Computed values

S₄N₂ (space group P4₂nm)
functional: strained cells' levels (r2SCAN, without spin-orbit coupling)
electrons' deformation potential: 1.1 eV

CuMg₂AlSe₄ (space group I4̄2m)
functional: strained cells' levels (r2SCAN, without spin-orbit coupling)
electrons' deformation potential: 4.3 eV

ordered CuGa₀.₅Al₀.₅S₂ (space group I4̄)
functional: strained cells' levels (r2SCAN, without spin-orbit coupling)
electrons' deformation potential: 6.6 eV

Cu₂ZnSiTe₃S (space group Cm)
functional: strained cells' levels (r2SCAN, without spin-orbit coupling)
electrons' deformation potential: 4.7 eV